Calculated properties

Compound, Symmetry, System, Functional, Remark, Result
"HfO2(001) (monoclinic, clean surface)", -, "Cl atom (in Cl3Si; bonded to Si, and to Hf of the surface) of reacted SiCl4 (split into Cl3Si (on Hf and O) and Cl (on Hf)), coverage 0.95 per nm²", HSE06 ΔSCF on r²SCAN+rVV10 geometries, "not checked against measurements; the surface is metastable, as it has a lower form; includes a rearrangement of the slab; other products may be lower", Cl 2p3/2 binding energy shift relative to Cl bonded to Si in gas-phase SiCl4 -0.73 eV
W2C, "P-31m, no. 162", "migration of the N interstitial, at rest N takes a site of C and pushes that atom out, at the highest saddle for diffusion within the (001) plane, N next to 4 W", DFT (r2SCAN), "rough, from a coarse k-mesh", trace of the relaxation volume tensor 7.2 Å³
wurtzite Al0.67Sc0.33N co-doped with Ca (4.17% of cation sites) and Hf (4.17% of cation sites), -, "stress-free, one quasi-random Al28Sc16Hf2Ca2N48 cell", hybrid DFT (HSE06), this method missed its lab check, calculated Eg (counting any defect levels) 4.19 eV
diamond cubic Si, Fd-3m, "Se on Si's site, neutral", hybrid DFT (HSE06), "rough, as its electronic state depends on the k-points", Se–Si distance to the 4 nearest Si neighbors 2.53 Å
polar Pca2₁ ZrO2 with cation-site Al and anion-site Cl fractions of 3.12% and 1.56% respectively, -, "stress-free, one quasi-random Zr31AlO63Cl cell, uniform polarization reversal with the polar and spacer layers swapping roles", DFT (r2SCAN), the same calculation in r2SCAN+rVV10 missed its lab check; real films switch at far lower fields, "theoretical intrinsic coercivity from the steepest slope of the polarization-reversal path, forward 9.1 MV/cm; theoretical intrinsic coercivity from the steepest slope of the polarization-reversal path, backward 4.9 MV/cm"
arsenic occupying an indium lattice site near the interface of HfO2 on In-terminated InAs(001), -, "3.5 Å into the InAs from interface 2, the lower cation-terminated (001) face of InAs against HfO2, at a site bonded to 4 As", hybrid DFT (HSE06), one site in one model; one charge is only metastable; this method missed its lab check, "ε(+2/+1) − E_VBM, InAs 0.59 eV; conduction band minimum of InAs minus the (+2/+1) charge transition level -0.34 eV; thermodynamic transition level ε(+2/+1) relative to the valence band maximum of amorphous HfO2 2.70 eV; Ec − E(+2/+1), amorphous HfO2 2.85 eV; ε(+2/0) − E_VBM, InAs 0.52 eV; conduction band minimum of InAs minus the (+2/0) charge transition level -0.28 eV"
pristine Pd(111), -, "F atom (bonded to 3 Pd of the surface; one of 2 alike) of reacted ClF3 (split into Cl (on Pd) and 3 × F (on Pd)), coverage 0.95 per nm²", PBEsol ΔSCF on r²SCAN+rVV10 geometries, "its lab check passed, but had no case like this; other products may be lower", "F 1s binding energy (referenced to the Fermi level, calibrated to one measured line) 682.05 eV"
elementary step N2H4* → NH2NH* + H* on CH2CHCH2-covered Ru(0001) with 2.9 preadsorbed CH2CHCH2 per nm², -, 1.02 nm² cell, rev-vdW-DF2, this method missed its lab check on clean surfaces' barriers, "activation energy from the adsorbed reactant 0.73 eV; Ea,rev (from separately adsorbed products) 1.59 eV; ETS(covered) − ETS(clean), both relative to the gas phase 0.47 eV"
GaAlSb2, "P-4m2, no. 115", "Co incorporated on the Al sublattice (CoAl), an ordered alloy", DD-RSH-CAM, this charge state isn't settled, "closest cobalt–antimony distance, charge state -1 2.65 Å; Co off-site displacement, q = -1 0.01 Å"
non-crystalline In–Ga–Zn oxide with [In]:[Ga]:[Zn] = 1:2:1, -, "Ga atom (bonded to 4 O at 1.80 to 1.89 Å) (the lower in coupling of 2 such), defect-free, quenched sample 5", r²SCAN with semicore states, such values missed their lab check; a learned potential made the glass, ⁷¹Ga quadrupole coupling constant (C_Q) 19.2 MHz
OH adsorbed on Mo(321) already carrying 6.3 I adatoms per square nanometre, -, 1.11 nm² cell, optB88-vdW//rev-vdW-DF2, the same calculation in rev-vdW-DF2 missed its lab check on clean surfaces, formation energy relative to H2O(g) and H2(g) -1.24 eV; adsorption energy penalty vs. the clean surface (positive = weaker binding) 0.62 eV
MgO, Fm-3m, "Au on Mg's site, charge 0, spin 1/2, about D4h symmetry, nucleus: O with 5 Mg at 1.93 to 2.10 Å and 1 Au at 2.36 Å, 2.36 Å from the atom with the most spin, mean of 2 alike", r²SCAN on HSE06 geometries, in a test radical the isotropic part was over 25% off the all-electron value, "¹⁷O isotropic hyperfine coupling constant 11.5 MHz; axial component of the ¹⁷O hyperfine tensor, (A∥ − A_iso)/2 1.34 MHz"
Si (Fd-3m) doped with 0.781 at.% substitutional Mg (3.9×10²⁰ cm⁻³), -, "periodic array of neutral dopants, at the undoped r2SCAN lattice, no spin-orbit coupling", TASK on r²SCAN geometries, not checked against measurements; its carriers are neither clearly free nor bound, ΔEC on doping (host-core aligned) 0.035 eV; Bloch spectral weight of the CB edge 97 %; percentage contribution of magnesium to the conduction band minimum (CBM) 0.2 %; CB edge exchange splitting (minority spin minus majority spin) 0.013 eV
(111) face of TiN with NH filling all positions of the missing next nitrogen layer, -, "C atom (in C2H5Zn; bonded to 3 H and C) of the adsorbed product of the step N-H* + ZnEt2 → N-ZnEt* + C2H6, coverage 1.08 per nm²", r²SCAN ΔSCF on r²SCAN+rVV10 geometries, "its lab check passed, but had no case like this; an idealized termination; the product may have lower forms; the hole is probably overscreened in this small cell", "C 1s binding energy (referenced to the Fermi level, calibrated to one measured line) 285.87 eV"
wurtzite GaN, "P6_3mc, no. 186", "vacancy-Sc pair (VN–ScGa), charge +2, spin 1/2, about Cs symmetry, nucleus: Ga with 4 N at 1.92 to 2.00 Å, 6.04 Å from the atom with the most spin, mean of 2 alike", r²SCAN on HSE06 geometries, "rough, as it's sensitive to the k-mesh; the isotropic part lacks core polarization; in a test radical the isotropic part was over 25% off the all-electron value", Fermi contact term for ⁶⁹Ga 15.5 MHz; anisotropic part (A∥ − a_iso)/2 of the ⁶⁹Ga hyperfine interaction 1.60 MHz
Al7BN8, "Cm, no. 8", "Ar at an interstitial site (Ar(i)), an ordered alloy", hybrid DFT (HSE06), the carriers may be the host's own; a lower state may be missing; the guest may have taken a host atom's site; the host's gap may be too narrow; this method missed its lab check, E(3+/2+) - E_VBM 1.07 eV; E_CBM - E(3+/2+) 3.97 eV; E(2+/0) - E_VBM 2.44 eV; E_CBM - E(2+/0) 2.60 eV
clean AlN(10-10) slab, -, "O atom (in C6O5W; bonded to C, and to Al of the surface; O-C 1.21 Å, O-surface Al 1.94 Å) of reacted W(CO)6 (split into C6O5W (on Al and N) and O (on Al)), coverage 1.08 per nm²", PBEsol ΔSCF on r²SCAN+rVV10 geometries, "its lab check passed, but had no case like this; other products may be lower", "EB(O 1s) (adsorbate-free surface E_vac = 0, calibrated to one experimental line) 538.01 eV"
"SiO2(101) (α-cristobalite, single SiOH: 4.9 nm⁻²)", -, "Hf atom (in C2H3Cl2HfO2; bonded to 2 O and 2 Cl, and to 2 O of the surface) of the adsorbed product of the step O-HfCl3* + AcOH → O-HfCl2(OAc)* + HCl (earlier: HfCl4 binds at O-H and loses Cl as HCl), coverage 0.61 per nm²", HSE06 ΔSCF on r²SCAN+rVV10 geometries, "its lab check passed, but had no case like this; its calibration, in a metal, may not carry over; the product may have lower forms; less sure for a transition metal in a compound", "EB(Hf 4f7/2) (adsorbate-free surface E_vac = 0, calibrated to one experimental line) 23.28 eV"
Re, "P6_3/mmc, no. 194", -, PBEsol + non-self-consistent spin-orbit coupling on rescaled r²SCAN geometries, not checked against measurements, bulk ballistic conductance per unit area along [2-1-10] at 300 K 0.973 ×10¹⁵ S/m²
SiH3CH3* → CH3* + SiH3* on tetragonal MoSi2(112) (Si-terminated) with 9.7 CO/nm² preadsorbed, -, 1.24 nm² cell, r²SCAN+rVV10//rev-vdW-DF2, "the same calculation in rev-vdW-DF2 missed its lab check on clean surfaces' barriers; the layer has a lower arrangement that the search missed; the barrier may be too high, as the path starts above the reactants' lowest state; the surface itself rearranges; counts from the reactant's rearranged layer; the top may be too high, as its layer is in a higher form than the reactant's; may include a further rebuilding of the surface; the clean surface was searched harder than the layer; only an estimate, as no saddle converged", "ETS(covered) − ETS(clean), both relative to the gas phase 1.55 eV"
gaseous LaCp3, -, name: tris(cyclopentadienyl)lanthanum, G0W0@ωB97X-D3(BJ)//ωB97X-D3(BJ), not checked against measurements, "binding energy of the occupied level numbered 1 from the HOMO, degenerate sets counted once 7.5 eV; binding energy of the occupied level numbered 2 from the HOMO, degenerate sets counted once 8.2 eV; binding energy of the occupied level numbered 3 from the HOMO, degenerate sets counted once 8.7 eV; binding energy of the occupied level numbered 4 from the HOMO, degenerate sets counted once 12.1 eV; binding energy of the occupied level numbered 5 from the HOMO, degenerate sets counted once 12.8 eV; binding energy of the occupied level numbered 6 from the HOMO, degenerate sets counted once 13.0 eV"
reaction Al(CH3CH(CH2)CH3)(Me-amd)* → Al(CH3CH(CH2)CH3)* + Me-amd* on Al-terminated NiAl(100), -, "Me-amd: N,N'-dimethylacetamidinate", r²SCAN+rVV10//rev-vdW-DF2, this method puts whole depositions too far uphill, "surface reaction energy ΔE, each adsorbate in its own cell -0.04 eV"
"Li+Y co-substituted rocksalt ZnO (cation-site fractions: 25% Li, 25% Y)", -, "stress-free, one quasi-random Zn24Li12Y12O48 cell", r²SCAN+rVV10, -, ECN of Zn 5.5; mean bond length around Zn 2.137 Å; ECN of Y 5.8; mean bond length around Y 2.238 Å; ECN of Li 4.4; mean bond length around Li 2.126 Å
4H-SiC, P63mc, "N on C's site next to P on C's site, in its lowest form at each charge", hybrid DFT (HSE06), the pair may not be bound; its two charges lie on unlike sites or axes; not checked against measurements, E(2+/+) - E_VBM 2.62 eV; pressure coefficient of the (+2/+1) charge transition level with respect to the valence band edge 4 meV/GPa; rate of change with pressure of EC − ET for the (+2/+1) level -1 meV/GPa